Computed values

compound & symmetry & case & theory & remark & result \\
\hline
diamond cubic Si & Fd-3m & interstitial C next to interstitial H, charge -1, C1 symmetry, local vibrational mode: the 3rd highest of 6, a bend or wag of H across its bond to C & PBEsol at r2SCAN's lattice & - & harmonic vibrational frequency (64-site supercell, single k-point) 886 cm-1 \\
amorphous SiO2 surface model (OH coverage = 4.1 nm⁻²) & - & band of the rock of CH3 bonded to Si (the highest in wavenumber of 3 such; 2 modes per cell) at the reacting site after the step O-H* + SiMe3(NMe2) → O-SiMe2(NMe2)* + CH4, simulation cell of 1.5 nm² & GGA-PBEsol & such values missed their lab check in r2SCAN+rVV10; one small patch, and a learned potential made the glass; the product may have lower forms & intensity-weighted band centre (harmonic) 804 cm-1 \\